Simulation summary

Compound & Symmetry & System & Functional & Surface energy σ [J m⁻²] \\
\hline
Ba$_{3}$Cd$_{2}$Sb$_{4}$ & C2/m, monoclinic & (010) surface plane, 7.4 Å film & DFT (PBE) & 0.52 \\